DFT results

| Crystal | Symmetry | System | Theory | Density of states N(E) averaged over approximately E_F ± 0.2 eV [states/eV per atom] | Strain energy E_s [meV atom⁻¹] | Uniaxial tensile stress (negative in compression) [GPa] |
|---|---|---|---|---|---|---|
| InGaNAs | P3m1 | +1% uniaxial strain along [0001] | PBE+D3(BJ) | 0.114 | 1.184 | 1.549 |